Computed values

## interstitial Ga near the a-SiO2/a-InGaZnO4 interface in structure model 2, 2.3 Å deep in the amorphous SiO2 measured from interface #2, number of O bonds 5 for charge +3 e and 1 for charge +1 e
r²SCAN results
remark: one site in one model; a metastable level in HSE06; its depth differs with its charge; the same calculation in HSE06 missed its lab check
E_t − E_v (+2/+1), a-InGaZnO4: 1.01 eV

## near-interfacial V_O defect with one N atom added, a-Al2O3 on a-InGaZnO4, 1.2 Å into the a-Al2O3 from interface 1
r²SCAN results
remark: one site in one model; one charge is only metastable; includes a wider rearrangement of the stack; the same calculation in HSE06 missed its lab check
E_t − E_v (+2/+1), a-InGaZnO4: 2.15 eV